Formula & Space group & Case & Theory & Remark & Result \\
\hline
HfV2Rh9 & P-3m1 & +0.8% biaxial strain in the (0001) plane & DFT-HSE06 & - & density of electronic states g(E) within roughly 0.4 eV on either side of the Fermi level 0.438 states/eV per atom; E_strained − E_unstrained 3.154 meV/atom; ⟨σ∥⟩ (tension positive) 4.578 GPa \\
RhPb2 & Fm-3m & - & DFT-PBEsol & doubtful & density of electronic states g(E) within roughly 0.4 eV on either side of the Fermi level 0.547 states/eV per atom \\
TaIr2 & Cmcm & - & optPBE-vdW & - & formation energy -0.51 eV atom⁻¹ \\
BiFeB2O6 & R-3 & - & DFT-HSE06 & not the ground state & density 5.870 g/cm^3; mean nearest-neighbour (NN) spacing 1.540 angstrom; unit cell dimension a 4.858 angstrom; lattice parameter c 15.88 angstrom; Bi-site bond length averaged over the 6 nearest neighbours 2.389 angstrom \\